elementary step Ir(1,5-cyclooctadiene)(cyclopentadienyl)* → Ir(cyclo[CCHCHCHCH])(1,5-cyclooctadiene)* + H* over Ir(211), cod: 1,5-cyclooctadiene | r2SCAN+rVV10//rev-vdW-DF2 (remark: this method puts whole depositions too far uphill; an adsorbate's ring lies on the surface, and has nearly left its metal) | reaction energy for separately adsorbed reactants and products -1.67 eV